{"formula": "Mg₅Ni", "sg": "P4/mmm, no. 123", "xc": "MACE-MPA-0 (machine-learned potential)", "shear modulus (Hill average) [GPa]": 21.43, "Young's modulus (Hill average) [GPa]": 55.53, "elastic constant C11 [GPa]": 78.55, "elastic constant C12 [GPa]": 25.20, "elastic constant C13 [GPa]": 38.68, "elastic constant C33 [GPa]": 49.79}
{"formula": "AgSc₄Zr", "sg": "P4/mmm, no. 123", "xc": "MACE-MPA-0 (machine-learned potential)", "shear modulus (Hill average) [GPa]": 30.08, "Young's modulus (Hill average) [GPa]": 75.74, "elastic constant C11 [GPa]": 103.7, "elastic constant C12 [GPa]": 12.89, "elastic constant C13 [GPa]": 42.43, "elastic constant C33 [GPa]": 68.38}
{"formula": "Ba₄Pd₃PtTe₄", "sg": "C2, no. 5", "xc": "SevenNet-l3i5 (machine-learned potential)", "shear modulus (Hill average) [GPa]": 19.97, "Young's modulus (Hill average) [GPa]": 53.77, "highest zone-centre vibration of the computed cell [cm⁻¹]": 131.9, "energy of mixing from BaPdTe and BaPtTe in the I41md structure [meV/atom]": 5.606, "Poisson's ratio (Hill average)": 0.347, "longitudinal speed of sound in a polycrystal [km/s]": 3.440}
{"formula": "SrCa2Sb2", "sg": "P-3m1", "xc": "SevenNet-l3i5 (machine-learned potential)", "shear modulus (Hill average) [GPa]": 11.40, "Young's modulus (Hill average) [GPa]": 30.68, "elastic constant C11 [GPa]": 52.34, "elastic constant C12 [GPa]": 29.98, "elastic constant C13 [GPa]": 28.58, "elastic constant C33 [GPa]": 32.38}
{"formula": "Cd₂Zn", "sg": "Fm3̄m, no. 225", "xc": "PET-OMat-S (machine-learned potential)", "shear modulus (Hill average) [GPa]": 7.68, "Young's modulus (Hill average) [GPa]": 21.78, "elastic constant C11 [GPa]": 53.11, "elastic constant C12 [GPa]": 39.83, "elastic constant C44 [GPa]": 8.46, "Poisson's ratio (Hill average)": 0.418}
{"formula": "CaF₄Pb", "sg": "P4/mmm, no. 123", "xc": "PBEsol", "shear modulus (Hill average) [GPa]": 31.07, "Young's modulus (Hill average) [GPa]": 82.61, "highest zone-centre vibration of the computed cell [cm⁻¹]": 364.9, "energy of mixing from CaF2 and PbF2 in the Fm-3m structure [meV/atom]": 17.98, "Poisson's ratio (Hill average)": 0.330, "longitudinal speed of sound in a polycrystal [km/s]": 4.550}
{"formula": "Ru2NiPtO8", "sg": "Immm", "xc": "PET-OMat-S (machine-learned potential)", "shear modulus (Hill average) [GPa]": 91.98, "Young's modulus (Hill average) [GPa]": 239.8, "Poisson's ratio (Hill average)": 0.304, "longitudinal speed of sound in a polycrystal [km/s]": 6.593, "transverse speed of sound in a polycrystal [km/s]": 3.500, "elastic Debye temperature [K]": 527.5}
{"formula": "BaSrS2O8", "sg": "P-3m1", "xc": "MACE-MPA-0 (machine-learned potential)", "shear modulus (Hill average) [GPa]": 20.16, "Young's modulus (Hill average) [GPa]": 53.17, "elastic constant C11 [GPa]": 80.88, "elastic constant C12 [GPa]": 38.42, "elastic constant C13 [GPa]": 31.35, "elastic constant C33 [GPa]": 76.05}
{"formula": "Ge₈PbSi₃", "sg": "P1, no. 1", "xc": "PBEsol", "shear modulus (Hill average) [GPa]": 44.13, "Young's modulus (Hill average) [GPa]": 108.4, "highest zone-centre vibration of the computed cell [cm⁻¹]": 386.8, "energy of mixing from PbGe2 and SiGe2 in the Imm2 structure [meV/atom]": 22.01, "Poisson's ratio (Hill average)": 0.228, "longitudinal speed of sound in a polycrystal [km/s]": 4.905}
{"formula": "MgInGa4Se8", "sg": "F-43m", "xc": "MACE-MPA-0 (machine-learned potential)", "shear modulus (Hill average) [GPa]": 12.69, "Young's modulus (Hill average) [GPa]": 35.47, "elastic constant C11 [GPa]": 61.05, "elastic constant C12 [GPa]": 55.88, "elastic constant C44 [GPa]": 31.02, "Poisson's ratio (Hill average)": 0.397}
{"formula": "GeIrLa", "sg": "P4/nmm, no. 129", "xc": "PET-OMat-S (machine-learned potential)", "shear modulus (Hill average) [GPa]": 42.58, "Young's modulus (Hill average) [GPa]": 104.8, "elastic constant C11 [GPa]": 174.6, "elastic constant C12 [GPa]": 61.03, "elastic constant C13 [GPa]": 30.23, "elastic constant C33 [GPa]": 67.78}
{"formula": "AsGaN₂Sb₂", "sg": "P3m1, no. 156", "xc": "PBEsol", "shear modulus (Hill average) [GPa]": 26.45, "Young's modulus (Hill average) [GPa]": 71.48, "elastic constant C11 [GPa]": 130.8, "elastic constant C12 [GPa]": 106.3, "elastic constant C13 [GPa]": 34.78}
{"formula": "Co₃HfIn₃Zn₃Zr₂", "sg": "Imm2, no. 44", "xc": "PBEsol", "shear modulus (Hill average) [GPa]": 42.82, "Young's modulus (Hill average) [GPa]": 116.6, "highest zone-centre vibration of the computed cell [cm⁻¹]": 230.4, "energy of mixing from ZrCoZnIn and HfCoZnIn in the F-43m structure [meV/atom]": -0.449, "Poisson's ratio (Hill average)": 0.361, "longitudinal speed of sound in a polycrystal [km/s]": 4.560}
{"formula": "AsAuCa₂", "sg": "Fm3̄m, no. 225", "xc": "PET-OMAD-S (machine-learned potential)", "shear modulus (Hill average) [GPa]": 30.73, "Young's modulus (Hill average) [GPa]": 77.30, "elastic constant C11 [GPa]": 113.0, "elastic constant C12 [GPa]": 23.17, "elastic constant C44 [GPa]": 23.74, "Poisson's ratio (Hill average)": 0.258}
{"formula": "ordered Ga₀.₅Al₀.₅Te₀.₅S₀.₅", "sg": "P3m1, no. 156", "xc": "rev-vdW-DF2", "shear modulus (Hill average) [GPa]": 15.72, "Young's modulus (Hill average) [GPa]": 39.62, "elastic constant C11 [GPa]": 85.30, "elastic constant C12 [GPa]": 21.53, "elastic constant C13 [GPa]": 11.70}
{"formula": "Au₂Ni", "sg": "I4/mmm, no. 139", "xc": "EAM (force field)", "shear modulus (Hill average) [GPa]": 36.34, "Young's modulus (Hill average) [GPa]": 101.1, "elastic constant C11 [GPa]": 211.3, "elastic constant C12 [GPa]": 116.2, "elastic constant C13 [GPa]": 143.2, "elastic constant C33 [GPa]": 163.3}
{"formula": "Al₂NY₆", "sg": "Fm3̄m, no. 225", "xc": "PET-OMAD-S (machine-learned potential)", "shear modulus (Hill average) [GPa]": 41.65, "Young's modulus (Hill average) [GPa]": 102.4, "elastic constant C11 [GPa]": 106.2, "elastic constant C12 [GPa]": 41.69, "elastic constant C44 [GPa]": 49.44, "Poisson's ratio (Hill average)": 0.230}
{"formula": "Cu₂GeMgSe₄", "sg": "I4̄2m, no. 121", "xc": "PET-MAD-S 1.6 (machine-learned potential)", "shear modulus (Hill average) [GPa]": 22.21, "Young's modulus (Hill average) [GPa]": 59.23, "elastic constant C11 [GPa]": 77.18, "elastic constant C12 [GPa]": 52.60, "elastic constant C13 [GPa]": 49.70, "elastic constant C33 [GPa]": 75.13}
{"formula": "CoIrMo₂Ru₂Si₆", "sg": "Fmm2, no. 42", "xc": "PET-OMat-S (machine-learned potential)", "shear modulus (Hill average) [GPa]": 63.02, "Young's modulus (Hill average) [GPa]": 170.6, "highest zone-centre vibration of the computed cell [cm⁻¹]": 363.7, "energy of mixing from MoRuCoSi3 and MoRuIrSi3 in the Pmm2 structure [meV/atom]": -1.449, "Poisson's ratio (Hill average)": 0.354, "longitudinal speed of sound in a polycrystal [km/s]": 6.159}
{"formula": "Hg2Zn3STe4", "sg": "R3m", "xc": "PET-OMAD-S+D3(BJ) (machine-learned potential)", "shear modulus (Hill average) [GPa]": 15.06, "Young's modulus (Hill average) [GPa]": 41.21, "elastic constant C11 [GPa]": 74.02, "elastic constant C12 [GPa]": 36.64, "elastic constant C13 [GPa]": 38.31, "elastic constant C33 [GPa]": 99.57}
{"formula": "S₄TeZr", "sg": "C2/m, no. 12", "xc": "PET-OMAD-S+D3(BJ) (machine-learned potential)", "shear modulus (Hill average) [GPa]": 28.12, "Young's modulus (Hill average) [GPa]": 68.87, "Poisson's ratio (Hill average)": 0.225}
{"formula": "LaSi₂Sr", "sg": "Cmcm, no. 63", "xc": "PET-OMAD-S (machine-learned potential)", "shear modulus (Hill average) [GPa]": 33.81, "Young's modulus (Hill average) [GPa]": 82.37, "Poisson's ratio (Hill average)": 0.218, "longitudinal speed of sound in a polycrystal [km/s]": 4.564, "transverse speed of sound in a polycrystal [km/s]": 2.741, "elastic Debye temperature [K]": 304.4}
{"formula": "AgCuSnZr", "sg": "F4̄3m, no. 216", "xc": "MACE-MPA-0 (machine-learned potential)", "shear modulus (Hill average) [GPa]": 9.13, "Young's modulus (Hill average) [GPa]": 26.59, "elastic constant C11 [GPa]": 103.2, "elastic constant C12 [GPa]": 102.9, "elastic constant C44 [GPa]": 29.54, "Poisson's ratio (Hill average)": 0.457}
{"formula": "Ag₂AsCu₄PS₈", "sg": "Pm, no. 6", "xc": "MACE-MPA-0 (machine-learned potential)", "shear modulus (Hill average) [GPa]": 20.31, "Young's modulus (Hill average) [GPa]": 54.37, "highest zone-centre vibration of the computed cell [cm⁻¹]": 417.4, "energy of mixing from AgCu2PS4 and AgCu2AsS4 in the Pmn21 structure [meV/atom]": 1.605, "Poisson's ratio (Hill average)": 0.338, "longitudinal speed of sound in a polycrystal [km/s]": 4.332}
{"formula": "LiPtSnZn", "sg": "F4̄3m, no. 216", "xc": "PET-OMAD-S (machine-learned potential)", "shear modulus (Hill average) [GPa]": 23.50, "Young's modulus (Hill average) [GPa]": 65.65, "elastic constant C11 [GPa]": 112.0, "elastic constant C12 [GPa]": 103.2, "elastic constant C44 [GPa]": 58.86, "Poisson's ratio (Hill average)": 0.397}
{"formula": "ScSI", "sg": "R-3m", "xc": "rev-vdW-DF2", "shear modulus (Hill average) [GPa]": 9.83, "Young's modulus (Hill average) [GPa]": 26.29, "elastic constant C11 [GPa]": 52.38, "elastic constant C12 [GPa]": 33.74, "elastic constant C13 [GPa]": 14.34}
{"formula": "TaNbPt8", "sg": "P4/m", "xc": "PET-OMAD-S (machine-learned potential)", "shear modulus (Hill average) [GPa]": 89.61, "Young's modulus (Hill average) [GPa]": 241.2, "highest zone-centre vibration of the computed cell [cm⁻¹]": 191.6, "energy of mixing from TaPt4 and NbPt4 in the I4/m structure [meV/atom]": -0.081, "Poisson's ratio (Hill average)": 0.346, "longitudinal speed of sound in a polycrystal [km/s]": 4.375}
{"formula": "Ca₂In₄NiPt", "sg": "Amm2, no. 38", "xc": "MACE-MPA-0 (machine-learned potential)", "shear modulus (Hill average) [GPa]": 28.73, "Young's modulus (Hill average) [GPa]": 73.44, "Poisson's ratio (Hill average)": 0.278, "longitudinal speed of sound in a polycrystal [km/s]": 3.580, "transverse speed of sound in a polycrystal [km/s]": 1.985, "elastic Debye temperature [K]": 232.9}
{"formula": "Zr3NiN", "sg": "Cmcm", "xc": "PET-OMAD-S (machine-learned potential)", "shear modulus (Hill average) [GPa]": 64.26, "Young's modulus (Hill average) [GPa]": 168.3, "highest zone-centre vibration of the computed cell [cm⁻¹]": 509.3, "Poisson's ratio (Hill average)": 0.309, "longitudinal speed of sound in a polycrystal [km/s]": 5.646, "transverse speed of sound in a polycrystal [km/s]": 2.965}
{"formula": "SrZrF₆ (strontium hexafluorozirconate)", "sg": "Fm3̄m, no. 225", "xc": "PBEsol", "shear modulus (Hill average) [GPa]": 18.95, "Young's modulus (Hill average) [GPa]": 50.56, "Poisson's ratio (Hill average)": 0.335}
{"formula": "In₆MgZr", "sg": "P4/mmm, no. 123", "xc": "PET-MAD-S 1.6 (machine-learned potential)", "shear modulus (Hill average) [GPa]": 19.89, "Young's modulus (Hill average) [GPa]": 53.21, "elastic constant C11 [GPa]": 84.02, "elastic constant C12 [GPa]": 46.82, "elastic constant C13 [GPa]": 37.73, "elastic constant C33 [GPa]": 79.70}
{"formula": "galena (lead sulfide)", "expt.": "shear modulus 33 GPa (cubic, 293 K, polycrystal average from single-crystal data), Young's modulus 70.2 GPa (rock salt, ultrasonic sound velocity), C11 127 GPa (galena, single crystal, 298 K), C12 29.8 GPa (300 K), C44 24.8 GPa (cubic), Poisson's ratio 0.28 (rock salt, ultrasonic sound velocity)", "xc": "PET-OMAD-S (machine-learned potential)", "shear modulus (Hill average) [GPa]": 25.23, "Young's modulus (Hill average) [GPa]": 65.36, "elastic constant C11 [GPa]": 136.2, "elastic constant C12 [GPa]": 11.69, "elastic constant C44 [GPa]": 12.34, "Poisson's ratio (Hill average)": 0.295}